{"compound": "IGZO", "space_group": "No. 10", "system": "Mg-vacancy pair (Mg_Zn–V_Zn), ordered-cation model, N↑ − N↓ equivalent to 1 μB at q = -1 and 0 μB at q = -2", "method": "HSE06", "remark": "one charge is never the lowest (negative U)", "ΔQ in the one-dimensional configuration coordinate diagram (-1/-2) [amu^½ Å]": 3.81, "largest atomic displacement between the -1 and -2 charge states [Å]": 0.27}